orthorhombic YCuOS (Pmmn, orthorhombic)
functional: r2SCAN + SOC
SOC-induced valence-band spin splitting: 0.00 meV
α (VB spin splitting): 0.00 eV Å
CB spin splitting: 0.00 meV
k-linear conduction-band spin-splitting coefficient: 0.00 eV Å

monoclinic K3InSe3 (C2/m, monoclinic)
functional: r2SCAN + SOC
SOC-induced valence-band spin splitting: 0.00 meV
α (VB spin splitting): 0.00 eV Å
CB spin splitting: 0.00 meV
k-linear conduction-band spin-splitting coefficient: 0.00 eV Å

Sn3GeBr8 (R-3m)
functional: r2SCAN + SOC
SOC-induced valence-band spin splitting: 0.00 meV
α (VB spin splitting): 0.00 eV Å
CB spin splitting: 0.00 meV
k-linear conduction-band spin-splitting coefficient: 0.00 eV Å

tetragonal tungsten bronze Ba3ZrTa4O15
functional: r2SCAN + SOC
SOC-induced valence-band spin splitting: 0.00 meV
α (VB spin splitting): 0.00 eV Å
CB spin splitting: 0.00 meV
k-linear conduction-band spin-splitting coefficient: 0.00 eV Å